First-principles data

cubic TiFeRhSn in F-43m, no. 216 | DFT (r2SCAN) | formation energy: -0.48 eV per atom
orthorhombic AgZnBSe3 in C2221, no. 20 | r2SCAN+rVV10 | density: 5.81 g/cm³ | energy above competing phases: 50 meV/atom | cohesive energy: 3.55 eV/atom
Fe6C in C2/m | DFT (r2SCAN) | bulk modulus: 186 GPa
NiScGa2S5 in R3m | r2SCAN+rVV10 | magnetic moment: 0.12 μB per atom
monoclinic Sr2ZnSiS5 in Cc, no. 9 | DFT (r2SCAN) | volume: 24.2 Å³ per atom
Mn6Cu2Ga in I4/mmm | DFT (r2SCAN) | magnetic moment: 0.00 μB per atom
cubic Cs4AgAu3 in Im-3m, no. 229, (321)-oriented surface | DFT (r2SCAN) | surface energy: 0.18 J/m²
Cu3FeRh4O9 in Cmc21 | r2SCAN+U | magnetic moment: 0.00 μB per atom
monoclinic K4LiFe3Cl14 in C2/m, no. 12 | r2SCAN+U+rVV10 | largest atomic moment: 4.01 μB | magnetisation: 0.00 T | lead of parallel spins over the best other order: -74 meV per magnetic atom
Co5Rh6Al5 in Pmma, double counting: fixed, kelvin: 600 | PBEsol+DMFT at 600 K with a fixed double counting | magnetic ions' share of the states at the poorer edge of the gap by DMFT, taken as 0 if there is no gap or a wide band sets it: 0.00 %
Ba2RhTaO6 in Fm-3m | DFT (r2SCAN) | density: 8.18 g/cm³ | cohesive energy: 6.19 eV/atom
monoclinic CoTa2O7 in C2/c, no. 15 | r2SCAN+U+rVV10 | volume: 11.3 Å³ per atom